Relaxed structures from a DFT study of Au on Si's site next to Sb on Si's site in Si (Fd-3m)

They can include metastable forms, forms that only their symmetry keeps from distorting, and reference structures, such as a clean host or a free molecule. Many lattices were held, and may come from another functional. Learned potentials proposed many of the starting structures, and made any amorphous part.

A supercell with the defect (1 Au, 1 Sb and 214 Si atoms, net moment 2 μB), relaxed in HSE06:
216
Lattice="16.3327 0 0 0 0 16.3327 0 -16.3327 0" pbc="T T T"
Si 6.124 -15.654 0.681
Si 11.565 -15.667 0.696
Si 3.405 -12.927 0.677
Si 8.847 -12.932 0.679
Si 14.298 -12.911 0.698
Si 0.681 -10.207 0.68
Si 6.128 -10.209 0.683
Si 11.567 -10.204 0.679
Si 3.409 -7.492 0.684
Si 8.845 -7.488 0.683
Si 14.292 -7.486 0.682
Si 0.688 -4.776 0.692
Si 6.129 -4.766 0.683
Si 11.565 -4.771 0.682
Si 3.406 -2.048 0.686
Si 8.848 -2.042 0.681
Si 0.75 -15.647 0.764
Si 14.302 -2.141 0.78
Si 4.762 -14.295 2.042
Si 10.205 -14.296 2.048
Si 15.655 -14.296 2.049
Si 2.041 -11.571 2.04
Si 7.487 -11.572 2.042
Si 4.767 -8.851 2.044
Si 10.206 -8.847 2.043
Si 15.654 -8.846 2.042
Si 2.048 -6.134 2.047
Si 7.487 -6.125 2.044
Si 12.933 -6.127 2.045
Si 4.768 -3.406 2.044
Si 10.212 -3.401 2.041
Si 7.486 -0.681 2.041
Si 12.947 -0.699 2.046
Si 12.929 -11.557 2.051
Si 15.66 -3.465 2.103
Si 2.075 -0.688 2.081
Si 3.428 -15.658 3.429
Si 8.843 -15.655 3.407
Si 14.293 -15.658 3.406
Si 0.679 -12.923 3.41
Si 6.123 -12.931 3.4
Si 11.571 -12.932 3.402
Si 3.404 -10.211 3.402
Si 8.845 -10.209 3.401
Si 14.292 -10.2 3.408
Si 0.685 -7.492 3.408
Si 6.126 -7.487 3.404
Si 11.566 -7.485 3.401
Si 3.405 -4.766 3.405
Si 8.851 -4.765 3.402
Si 14.292 -4.806 3.445
Si 0.686 -2.053 3.415
Si 6.129 -2.045 3.404
Si 11.567 -2.042 3.409
Si 2.043 -14.294 4.764
Si 7.484 -14.291 4.761
Si 12.931 -14.294 4.762
Si 4.764 -11.571 4.762
Si 10.206 -11.569 4.76
Si 15.65 -11.563 4.77
Si 2.046 -8.851 4.764
Si 7.486 -8.848 4.764
Si 12.928 -8.843 4.764
Si 4.765 -6.126 4.765
Si 10.209 -6.124 4.764
Si 15.659 -6.149 4.788
Si 2.047 -3.408 4.772
Si 7.489 -3.406 4.763
Si 12.932 -3.407 4.766
Si 4.78 -0.686 4.779
Si 10.204 -0.682 4.767
Si 15.656 -0.686 4.767
Si 0.682 -15.654 6.125
Si 6.13 -15.65 6.125
Si 11.567 -15.652 6.122
Si 3.403 -12.93 6.123
Si 8.843 -12.927 6.119
Si 14.29 -12.93 6.123
Si 0.684 -10.206 6.126
Si 6.124 -10.208 6.123
Si 11.565 -10.206 6.12
Si 3.404 -7.487 6.125
Si 8.846 -7.486 6.124
Si 14.288 -7.491 6.131
Si 0.684 -4.768 6.13
Si 6.126 -4.766 6.126
Si 11.568 -4.763 6.125
Si 3.407 -2.046 6.131
Si 8.846 -2.044 6.126
Si 14.292 -2.044 6.125
Si 4.767 -14.289 7.479
Si 10.202 -14.289 7.478
Si 15.654 -14.289 7.481
Si 2.045 -11.569 7.483
Si 7.484 -11.567 7.483
Si 12.929 -11.563 7.477
Si 4.765 -8.847 7.485
Si 10.207 -8.845 7.485
Si 15.656 -8.838 7.477
Si 2.045 -6.125 7.488
Si 7.487 -6.125 7.487
Si 12.927 -6.126 7.483
Si 4.767 -3.405 7.491
Si 10.207 -3.405 7.486
Si 15.653 -3.404 7.485
Si 2.044 -0.681 7.486
Si 7.477 -0.683 7.478
Si 12.928 -0.682 7.481
Si 3.414 -15.653 8.836
Si 14.289 -15.65 8.836
Si 8.825 -15.647 8.826
Si 0.681 -12.926 8.84
Si 6.122 -12.927 8.843
Si 11.562 -12.923 8.834
Si 3.403 -10.208 8.846
Si 8.844 -10.205 8.843
Si 14.285 -10.181 8.822
Si 0.683 -7.487 8.845
Si 6.124 -7.485 8.846
Si 11.565 -7.48 8.846
Si 8.846 -4.762 8.848
Si 14.292 -4.77 8.839
Si 0.681 -2.042 8.846
Si 6.128 -2.043 8.849
Si 11.566 -2.041 8.843
Si 3.404 -4.764 8.851
Si 2.057 -14.289 10.191
Si 7.477 -14.289 10.204
Si 12.925 -14.284 10.188
Si 4.762 -11.568 10.206
Si 10.205 -11.565 10.205
Si 15.655 -11.523 10.163
Si 2.044 -8.845 10.207
Si 7.485 -8.844 10.206
Si 12.927 -8.839 10.204
Si 4.766 -6.123 10.21
Si 10.207 -6.121 10.208
Si 15.65 -6.129 10.203
Si 2.041 -3.4 10.211
Si 7.487 -3.403 10.211
Si 12.929 -3.413 10.196
Si 4.767 -0.68 10.205
Si 10.173 -0.68 10.173
Si 15.649 -0.675 10.2
Si 0.703 -15.656 11.544
Si 11.513 -15.636 11.511
Si 14.274 -12.855 11.495
Si 6.122 -15.652 11.57
Si 3.405 -12.93 11.569
Si 8.836 -12.923 11.563
Si 0.681 -10.202 11.566
Si 6.122 -10.205 11.565
Si 11.562 -10.197 11.563
Si 3.402 -7.483 11.568
Si 8.844 -7.479 11.566
Si 14.29 -7.484 11.569
Si 0.681 -4.771 11.562
Si 6.123 -4.76 11.571
Si 11.571 -4.763 11.571
Si 14.299 -2.059 11.55
Si 3.405 -2.038 11.567
Si 8.846 -2.041 11.571
Si 15.734 -14.133 12.772
Si 12.808 -0.743 12.803
Si 4.759 -14.295 12.933
Si 10.191 -14.285 12.925
Si 2.057 -11.553 12.928
Si 7.477 -11.564 12.929
Si 12.925 -11.549 12.924
Si 4.768 -8.839 12.928
Si 10.202 -8.838 12.928
Si 15.654 -8.842 12.928
Si 2.043 -6.124 12.934
Si 7.484 -6.122 12.93
Si 12.931 -6.124 12.933
Si 4.76 -3.402 12.934
Si 10.205 -3.409 12.934
Si 15.657 -3.411 12.935
Si 2.037 -0.688 12.94
Si 7.482 -0.682 12.93
Sb 14.28 -15.592 14.23
Si 3.399 -15.657 14.295
Si 8.841 -15.652 14.29
Si 0.702 -12.906 14.295
Si 6.122 -12.932 14.29
Si 11.513 -12.872 14.276
Si 3.412 -10.197 14.292
Si 8.826 -10.187 14.286
Si 14.289 -10.197 14.288
Si 0.682 -7.486 14.293
Si 6.13 -7.485 14.29
Si 11.567 -7.484 14.291
Si 3.428 -4.79 14.297
Si 8.843 -4.767 14.293
Si 14.294 -4.767 14.296
Si 0.751 -2.124 14.285
Si 11.564 -2.057 14.306
Si 6.123 -2.042 14.293
Si 15.648 -11.56 15.647
Si 10.205 -0.678 15.65
Si 2.036 -14.302 15.66
Si 7.483 -14.291 15.654
Si 12.809 -14.164 15.715
Si 4.768 -11.565 15.651
Si 10.173 -11.533 15.652
Si 2.044 -8.846 15.653
Si 7.478 -8.84 15.654
Si 12.927 -8.842 15.654
Si 4.779 -6.139 15.657
Si 10.204 -6.129 15.652
Si 15.657 -6.127 15.657
Si 2.075 -3.442 15.659
Si 7.486 -3.403 15.653
Si 12.947 -3.407 15.671
Si 4.762 -0.685 15.656
Au 15.743 -0.798 15.768

A supercell with the defect (1 Au, 1 Sb and 214 Si atoms), relaxed in HSE06:
216
Lattice="16.3327 0 0 0 0 16.3327 0 -16.3327 0" pbc="T T T"
Si 0.855 -15.721 0.615
Si 6.135 -15.652 0.683
Si 11.545 -15.672 0.705
Si 3.429 -12.914 0.674
Si 8.845 -12.927 0.682
Si 14.302 -12.935 0.679
Si 0.679 -10.211 0.678
Si 6.125 -10.205 0.682
Si 11.576 -10.212 0.679
Si 3.399 -7.487 0.687
Si 8.838 -7.508 0.687
Si 14.291 -7.483 0.686
Si 0.672 -4.752 0.697
Si 6.14 -4.778 0.688
Si 11.527 -4.801 0.692
Si 3.454 -2.06 0.7
Si 8.844 -2.049 0.687
Si 14.193 -2.166 0.801
Si 15.663 -14.4 1.942
Si 4.768 -14.294 2.039
Si 2.039 -11.583 2.029
Si 7.483 -11.569 2.042
Si 12.94 -11.573 2.046
Si 4.757 -8.853 2.043
Si 10.212 -8.857 2.045
Si 15.654 -8.848 2.041
Si 2.038 -6.122 2.043
Si 7.489 -0.683 2.047
Si 10.194 -14.294 2.052
Si 7.49 -6.141 2.05
Si 12.925 -6.131 2.052
Si 15.613 -3.458 2.097
Si 4.794 -3.421 2.06
Si 10.196 -3.415 2.054
Si 2.097 -0.71 2.065
Si 12.883 -0.722 2.076
Si 0.676 -12.987 3.346
Si 3.431 -15.661 3.42
Si 8.84 -15.657 3.416
Si 14.291 -15.686 3.375
Si 6.124 -12.931 3.402
Si 11.573 -12.937 3.4
Si 3.396 -10.218 3.401
Si 8.847 -10.214 3.403
Si 14.295 -10.21 3.404
Si 0.68 -7.489 3.407
Si 6.118 -7.494 3.407
Si 11.569 -7.496 3.407
Si 3.403 -4.768 3.407
Si 8.841 -4.775 3.414
Si 0.672 -2.058 3.39
Si 11.529 -2.053 3.439
Si 6.14 -2.05 3.417
Si 14.291 -4.814 3.453
Si 2.04 -14.305 4.749
Si 12.944 -14.305 4.743
Si 15.656 -11.6 4.732
Si 7.481 -14.291 4.765
Si 4.762 -11.571 4.759
Si 10.21 -11.573 4.759
Si 2.042 -8.852 4.761
Si 7.486 -8.85 4.763
Si 12.932 -8.853 4.768
Si 15.651 -6.157 4.796
Si 4.761 -6.129 4.768
Si 10.212 -6.131 4.769
Si 2.037 -3.404 4.76
Si 7.49 -3.412 4.78
Si 12.925 -3.413 4.77
Si 4.777 -0.691 4.776
Si 10.185 -0.688 4.79
Si 15.656 -0.691 4.755
Si 0.678 -15.659 6.117
Si 6.125 -15.653 6.125
Si 11.575 -15.657 6.115
Si 3.395 -12.932 6.112
Si 8.847 -12.931 6.119
Si 14.292 -12.938 6.112
Si 0.679 -10.221 6.109
Si 6.122 -10.21 6.122
Si 11.566 -10.211 6.122
Si 3.398 -7.489 6.128
Si 8.845 -7.488 6.127
Si 14.289 -7.502 6.141
Si 0.68 -4.768 6.128
Si 6.118 -4.768 6.133
Si 11.569 -4.769 6.135
Si 3.399 -2.048 6.126
Si 8.838 -2.048 6.147
Si 14.291 -2.047 6.121
Si 4.762 -14.288 7.472
Si 10.214 -14.29 7.471
Si 15.656 -14.291 7.477
Si 2.043 -11.568 7.476
Si 7.487 -11.567 7.48
Si 12.934 -11.567 7.474
Si 4.764 -8.845 7.484
Si 10.209 -8.846 7.485
Si 15.656 -8.845 7.484
Si 2.042 -6.122 7.491
Si 7.486 -6.125 7.489
Si 12.932 -6.129 7.492
Si 4.757 -3.404 7.492
Si 10.212 -3.406 7.496
Si 15.654 -3.403 7.486
Si 2.041 -0.68 7.483
Si 7.472 -0.684 7.482
Si 12.934 -0.683 7.481
Si 3.41 -15.651 8.834
Si 8.832 -15.647 8.817
Si 14.292 -15.65 8.839
Si 0.68 -12.925 8.837
Si 6.119 -12.925 8.836
Si 11.568 -12.925 8.834
Si 3.399 -10.203 8.842
Si 8.845 -10.205 8.844
Si 14.288 -10.188 8.827
Si 6.122 -7.483 8.848
Si 11.566 -7.483 8.85
Si 14.295 -4.765 8.848
Si 0.679 -2.039 8.849
Si 6.124 -2.043 8.844
Si 0.679 -7.471 8.86
Si 3.395 -4.761 8.857
Si 8.847 -4.764 8.852
Si 11.576 -2.04 8.851
Si 2.058 -14.282 10.188
Si 7.488 -14.283 10.189
Si 12.928 -14.286 10.191
Si 4.764 -11.56 10.199
Si 10.212 -11.562 10.201
Si 15.655 -11.531 10.17
Si 2.043 -8.837 10.207
Si 7.487 -8.841 10.206
Si 12.934 -8.835 10.206
Si 4.762 -6.12 10.21
Si 10.21 -6.12 10.212
Si 15.656 -6.094 10.238
Si 2.039 -3.39 10.222
Si 7.482 -3.403 10.207
Si 12.94 -3.407 10.211
Si 4.777 -0.673 10.195
Si 10.172 -0.681 10.169
Si 15.653 -0.67 10.207
Si 0.708 -15.647 11.546
Si 11.504 -15.632 11.511
Si 14.279 -12.869 11.508
Si 6.139 -15.647 11.553
Si 3.41 -12.924 11.563
Si 8.837 -12.916 11.555
Si 0.681 -10.198 11.563
Si 6.119 -10.197 11.564
Si 11.567 -10.195 11.563
Si 3.395 -7.473 11.571
Si 8.846 -7.481 11.569
Si 14.292 -7.474 11.576
Si 6.124 -4.763 11.57
Si 11.573 -4.761 11.576
Si 0.675 -4.708 11.626
Si 3.428 -2.035 11.555
Si 8.844 -2.043 11.565
Si 14.301 -2.04 11.573
Si 15.723 -14.158 12.798
Si 12.786 -0.743 12.81
Si 4.798 -14.272 12.911
Si 10.183 -14.281 12.919
Si 12.928 -11.552 12.924
Si 2.058 -11.549 12.921
Si 7.488 -11.55 12.921
Si 4.762 -8.833 12.927
Si 10.213 -8.832 12.929
Si 15.656 -8.838 12.929
Si 2.039 -6.11 12.944
Si 7.481 -6.126 12.93
Si 12.944 -6.105 12.943
Si 4.768 -3.4 12.933
Si 10.194 -3.414 12.932
Si 2.098 -0.651 12.914
Si 7.487 -0.68 12.923
Si 15.662 -3.304 13.039
Si 3.459 -15.633 14.272
Si 8.838 -15.649 14.288
Sb 14.269 -15.621 14.259
Si 0.708 -12.908 14.287
Si 6.14 -12.914 14.286
Si 11.505 -12.872 14.27
Si 3.41 -10.195 14.29
Si 8.831 -10.178 14.285
Si 14.292 -10.2 14.289
Si 0.678 -7.479 14.298
Si 6.124 -7.486 14.292
Si 11.574 -7.476 14.296
Si 3.43 -4.78 14.3
Si 8.84 -4.777 14.296
Si 14.29 -4.737 14.325
Si 11.545 -2.066 14.311
Si 6.135 -2.044 14.291
Si 0.851 -1.977 14.361
Si 2.1 -14.273 15.623
Si 4.778 -11.555 15.645
Si 15.653 -11.568 15.642
Si 7.487 -14.284 15.651
Si 12.786 -14.172 15.714
Si 10.172 -11.531 15.652
Si 2.041 -8.844 15.652
Si 7.472 -8.843 15.655
Si 12.933 -8.842 15.654
Si 10.184 -6.151 15.66
Si 4.777 -6.137 15.663
Si 15.655 -6.116 15.663
Si 2.096 -3.425 15.683
Si 7.489 -3.409 15.655
Si 12.88 -3.439 15.693
Si 4.782 -0.682 15.653
Si 10.193 -0.679 15.651
Au 15.676 -0.866 15.841
